First-principles data

PBE predicts that ordered Si0.5Ge0.5 (010) in No. 38 (hydrogen-terminated film, 9.9 Å thick) has a centre-to-centre vertical distance between the film's highest and lowest atoms other than hydrogen of 7.945 Å and a minimum interatomic distance excluding H atoms of 2.364 Å.